- CsPSSe2 [No. 71]: RS-DDH calculated largest energy gap near the Fermi level 3.130 eV, calculated occupied-unoccupied gap 3.130 eV